Computed values

Si dangling-bond center (•Si≡N3) with its Si replaced by As near the interface between SiO2 and the underlying Si3N4, in the amorphous Si3N4, 2.0 Å away from interface 1 by TASK (remark: one site in one model; shallow levels aren't counted; the defect moves or rebonds away from this site) → equilibrium charge state for EF = E_VBM of a-Si3N4 0.00 e, most stable charge state when EF lies at the CBM of a-Si3N4 -2 e